Computed values

bare Ru(0001), reaction Hf(NMe2)4 → C8H23HfN4* + H* (by C-H scission; Hf(NMe2)4 = tetrakis(dimethylamido)hafnium) at a full inhibitor layer of 1,3-diisopropylimidazol-2-ylidene (bound by IiPr → C9H15N2* + ½ H2; 1.9 per nm²), less one molecule per cell,, 1.57 nm² cell, gas at 10 Pa
functional: transition-state theory on rev-vdW-DF2//r²SCAN+rVV10
remark: not checked against measurements; assumes that the H is carried off; from a constrained structure, not a true saddle; the top may be a constrained point on the way into the layer; with estimated vibrations
lg(r_net / s⁻¹) per site, competing pathways excluded, T = 150 °C: 1.1
lg(r_net / s⁻¹) per site, competing pathways excluded, T = 250 °C: -0.3
lg(r_net / s⁻¹) per site, competing pathways excluded, T = 350 °C: -1.2

a-Ta₂O₅ with chemisorbed Mo(NtBu)2(NMe2) (OH: 4.7 nm⁻², bound through O, formed from Mo(NtBu)2(NMe2)2 + O-H* with HNMe2 released), reaction Mo(NtBu)2(NMe2)* + H2 → MoH(NtBu)(NHtBu)(NMe2)*, 1.27 nm² supercell
functional: r²SCAN+rVV10
remark: not checked against measurements; one patch of a glass that a learned potential made; the reference surface relaxed to a lower form; the slab has a lower form
energy barrier with respect to the adsorbed state: 1.43 eV
E_TS − E(separated reactants): 1.37 eV
reaction energy to the adsorbed products, relative to the separated reactants: -0.14 eV

hydroxylated monoclinic ZrO2(-111), with 4.5 bridging OH per nm², tetrakis(dimethylamido)zirconium adsorbed on a full inhibitor layer of aniline (bound by aniline + OH* → C6H6N* + H2O; 2.3 per nm²), less one molecule per cell,, 1.33 nm² cell
functional: optB88-vdW//r²SCAN+rVV10
remark: not checked against measurements
energy of molecular adsorption, with negative values meaning bound: -2.07 eV

bare W(110) surface, reaction AlMe2(OiPr) → AlC4H10O* + CH3* (AlMe2(OiPr) = isopropoxodimethylaluminium) at a full inhibitor layer of butanethiol (bound by BuSH → C4H9S* + ½ H2; 6.1 per nm²), less one molecule per cell,, 1.48 nm² supercell
functional: optB88-vdW//r²SCAN+rVV10
remark: not checked against measurements; the inhibitors move aside, over an unknown barrier; the reference layer relaxed to a lower form; the top may be a constrained point on the way into the layer
E_TS − E(separated reactants): 0.50 eV
transition-state destabilization by the inhibitor (positive if raised), inhibited minus uninhibited surface at their respective best sites: 3.04 eV

monoclinic HfO₂(1̄11) hydroxylated to 2.3 OH/nm² at terminal sites and 2.3 OH/nm² at bridging sites, HfCl4 adsorbed on a full inhibitor layer of butanethiol (bound by BuSH + OH* → C4H9S* + H2O; 3.8 per nm²), 1.31 nm² supercell
functional: r²SCAN+rVV10
remark: it binds more strongly between the inhibitors
closest approach of the molecule's Cl to any surface Hf atom: 2.86 Å
shortest distance from the molecule's Hf to an inhibitor's S: 2.64 Å
precursor Hf height relative to the top of the undisturbed layer (highest heavy atom): -2.3 Å
net charge of the adsorbed molecule by Bader charge analysis: -0.12 e

bare TiN(100), reaction [C5H7O2]* + Zr(NMe2)4 → NMe2* + [C5H7O2]Zr(NMe2)3* (Zr(NMe2)4 = tetrakis(dimethylamido)zirconium) at a full inhibitor layer of acetylacetone (enol) (bound by Hacac → C5H7O2* + ½ H2; 3.4 per nm²), less one molecule per cell,, 1.78 nm² cell, gas at 10 Pa
functional: transition-state theory on rev-vdW-DF2//r²SCAN+rVV10
remark: not checked against measurements; from a constrained structure, not a true saddle; other bonds change too; the product can fall back, so it assumes a further step that takes 1 s; the top may be a constrained point on the way into the layer; with estimated vibrations
lg(r_net / s⁻¹) per site, competing pathways excluded, T = 150 °C: -22.6
lg(r_net / s⁻¹) per site, competing pathways excluded, T = 250 °C: -21.2

Cu(100) with 0.5 ML Cl in fourfold hollows, c(2×2), reaction HfCl4 → HfCl4 (which only trades Cl with the surface, and is left with no bond to it), 1.01 nm² supercell
functional: optB88-vdW//r²SCAN+rVV10
remark: r2SCAN+rVV10 missed its lab check on barriers
energy barrier with respect to the adsorbed state: 1.12 eV
E_TS − E(separated reactants): 0.59 eV

w-CoO(0001) with a bridging OH density of 5.7 × 10¹⁴ cm⁻² (Co native oxide model), reaction [C4H9O3P]H* + HfCl4 → [C4H9O3P]HfCl3* + HCl at a full inhibitor layer of butylphosphonic acid (bound by BuPO3H2 → PC4H10O3* + H*; 2.8 per nm²), lateral cell area 1.40 nm², under 10 Pa of gas
functional: transition-state theory on optB88-vdW//r²SCAN+rVV10
remark: not checked against measurements; a chelated product may be lower; from a constrained structure, not a true saddle; the rate leaves out the wait in a deeper state, so may be far too fast; the top is only an upper limit; the top may be a constrained point on the way into the layer; this method nearly closes the oxide's gap; with estimated vibrations
base-10 logarithm of the reverse rate coefficient in s⁻¹ at 250 °C: 3.6

clean distorted cubic-phase TaN(100), reaction HfCp2Cl2 → C10H9Cl2Hf* + H* (by C-H scission, with the H going to the surface's N; HfCp2Cl2 = dichlorobis(cyclopentadienyl)hafnium), lateral cell area 1.54 nm², under 10 Pa of gas
functional: transition-state theory on rev-vdW-DF2//r²SCAN+rVV10
remark: this method missed its lab check on sticking probabilities; a structure isn't fully relaxed; its electronic state is in doubt; the ideal slab's distortion is peculiar to this cell; with estimated vibrations
log10 k_fwd (k_fwd in s⁻¹, adsorbed reactant) at 250 °C: 6.3

Cu₂O(100) slab with 5.6 bridge-bonded OH per nm² (native Cu oxide model), reaction O-H* + MoO2(acac)2 → O-MoO2(acac)* + Hacac (MoO2(acac)2 = bis(acetylacetonato)dioxomolybdenum), 1.43 nm² supercell
functional: r²SCAN+rVV10
remark: crowded by its periodic images; the saddle covers only part of the step
Bader charge of the reacting H atom at the transition state: 0.64 e
Bader charge of the reacting Mo atom at the transition state: 2.70 e

α-cristobalite SiO2(101) with 4.9 single silanols per nm², (cyclopentadienyl)tris(dimethylamido)hafnium adsorbed, 1.63 nm² cell, gas at 10 Pa
functional: transition-state theory on optB88-vdW//r²SCAN+rVV10
remark: not checked against measurements
log10(equilibrium coverage) of the molecularly adsorbed species at 250 °C, as a fraction of sites and with reactions neglected: -4.1

a-WO₃ surface (4.1 OH nm⁻²) representing the native oxide of tungsten, reaction Ru(PhEt)(Et-chd) → C16H21Ru* + H* (by C-H scission; Ru(PhEt)(Et-chd) = (1-ethyl-1,4-cyclohexadiene)(ethylbenzene)ruthenium), lateral cell area 1.46 nm², under 10 Pa of gas
functional: transition-state theory on optB88-vdW//r²SCAN+rVV10
remark: r2SCAN+rVV10 missed its lab check on sticking probabilities; a lower path may exist; an electron probably moves on adsorption; crowded by its periodic images; one patch of a glass that a learned potential made; the adsorbed molecule is an ion; the path was followed in a higher electronic state; with estimated vibrations
log10 k_fwd (k_fwd in s⁻¹, adsorbed reactant) at 250 °C: -1.1

β-Si3N4(0001) with 6.0 OH and 6.0 NH per nm², carrying the product of O-H* + Ru(acac)2(CO)2 → O-Ru(acac)(CO)2* + Hacac, reaction Ru(acac)(CO)2* + H2 → RuH(CO)2* + Hacac, lateral cell area 1.50 nm², under 10 Pa of gas
functional: transition-state theory on optB88-vdW//r²SCAN+rVV10
remark: not checked against measurements; the precursor's own reaction is doubtful; the slab has a lower form
lg(r_net / s⁻¹) per site, competing pathways excluded, T = 150 °C: -4.1
lg(r_net / s⁻¹) per site, competing pathways excluded, T = 250 °C: -2.7
lg(r_net / s⁻¹) per site, competing pathways excluded, T = 350 °C: -1.9
lg(r_net / s⁻¹) per site, competing pathways excluded, T = 450 °C: -1.3

amorphous Al₂O₃ surface with an OH density of 7.2 nm⁻², inhibitor layer of (3-aminopropyl)triethoxysilane (bound by APTES + H* → SiC7H18NO2* + C2H6O), 1.11 nm² supercell
functional: r²SCAN+rVV10
remark: this method missed its lab check on layers' densities and losses; one more molecule would fit; one patch of a glass that a learned potential made; the slab has a lower form
saturated surface coverage, with filling stopped when sites run out or the energy gain per further molecule is more than 0.9 eV below that of the first: 0.9 molecules per nm²

bare Mo(110), reaction [C5H4N]* + MoO2Cl2 → Cl* + [C5H4N]MoO2Cl* at a full inhibitor layer of pyridine (bound by pyridine → C5H4N* + ½ H2; 4.6 per nm²), 1.54 nm² cell, gas at 10 Pa
functional: transition-state theory on optB88-vdW//r²SCAN+rVV10
remark: not checked against measurements; from a constrained structure, not a true saddle; the adsorbed precursor is ionized, so this holds only at about one per cell; with estimated vibrations
log10 k_fwd (k_fwd in s⁻¹, adsorbed reactant) at 400 °C: -0.9

Si(100)-(2×1), with one H on each dimer atom, carrying the product of Ru(PhEt)(Et-chd) → Ru(PhEt)* + Et-chd, reaction RuH(PhEt)* + H2 → RuH(H2)* + PhEt, 1.18 nm² cell
functional: rev-vdW-DF2//r²SCAN+rVV10
remark: not checked against measurements; the precursor's own reaction is doubtful
reaction energy to the fully separated products, referenced to the separated reactants: 1.76 eV